First-principles data

tungsten at the Σ13 (510)[001] symmetric tilt boundary of body-centered cubic Mo, one segregated atom for every 0.76 nm² of boundary / r²SCAN (remark: only its sign was checked against measurements) / effect of solute on work of separation, per solute atom, Rice-Wang (positive = cohesion-enhancing, negative = embrittling), ground-state solute site on either fracture surface -0.03 eV / W_sep(segregated) − W_sep(clean), solute at the lowest-energy site on either fracture surface -0.01 J m⁻²
Ru at the Σ5 (001) twist grain boundary in fcc Cu, one segregated atom for every 0.64 nm² of boundary / r²SCAN (remark: only its sign was checked against measurements) / effect of solute on work of separation, per solute atom, Rice-Wang (positive = cohesion-enhancing, negative = embrittling), ground-state solute site on either fracture surface 0.04 eV / W_sep(segregated) − W_sep(clean), solute at the lowest-energy site on either fracture surface 0.01 J m⁻²